Calculated properties

r2SCAN meta-GGA run on Pb6SiSe8 (F-43m, #216) finished: atomic volume = 39 A^3/atom
PBE+U run on Mn3Ga2VO8 (C2/m, #12) finished: atomic volume = 11 A^3/atom
HSE06 hybrid DFT run on polar orthorhombic HfO2 (Pca21, #29) finished: longest O–neighbour distance in the first coordination sphere = 2.252 Å
evGW@r²SCAN run on Li3NbO4 (I-43m) finished: threshold energy for strong absorption (10 per micrometer) = 7.403 eV, optical reflectivity at a wavelength of 589 nm = 9.367 %, refractive index n (λ = 589 nm) = 1.882, extinction coefficient κ (λ = 589 nm) = 0.000, refractive index n (λ = 193 nm) = 2.253, extinction coefficient κ (λ = 193 nm) = 0.000